Calculated properties

N4Nb3Ta (space group Pmm2) by HSEsol -> theoretical gap between filled and empty levels 0.000 eV
InP2Tl (space group Cm), -2% biaxial strain in the (11-20) plane ({110} of the parent cubic lattice) by PW91 -> theoretical gap between filled and empty levels 0.036 eV
InGaAlSb3 (space group P1), neutral Ga-on-In antisite (site 2 of 2), 24-atom cell by PBE -> theoretical gap between filled and empty levels 0.127 eV
Mg3O5Zn2 (space group C2/m), Zn-site Au, 1 out of 6 by HSE06@PBE -> theoretical gap between filled and empty levels 1.771 eV, net spin moment of the cell 1 μB, largest spin moment on one atom 0.468 μB
Ga3Al5Sb8 (space group Cm), neutral Al-on-Sb antisite (site 6 of 6), 32-atom cell by r2SCAN -> theoretical gap between filled and empty levels 0.000 eV
GeSi5N8 (space group Pm), neutral Si interstitial, 28-atom cell by B3LYP -> theoretical gap between filled and empty levels 2.316 eV
Li3N (space group P6/mmm), Li-site Pt (2-fold site), doped at 1 in 24, biaxially strained by +1% in the (0001) plane by rSCAN -> theoretical gap between filled and empty levels 0.000 eV
MgCdZnO3 (space group P3m1), neutral Zn-on-Mg antisite (site 1 of 2), 36-atom cell by PBEsol -> theoretical gap between filled and empty levels 0.168 eV